DFT-HSE06 predicts that Rb4CuSi2O7 [P-1] has a maximum absolute local magnetic moment on Cu (atomic-sphere integration) of 0.69 μ_B. DFT-HSE06 predicts that Hg3Rb4F12 [R-3m] has a maximum absolute local magnetic moment on Hg (atomic-sphere integration) of 0.22 μ_B and a maximum absolute local magnetic moment on F (atomic-sphere integration) of 0.14 μ_B.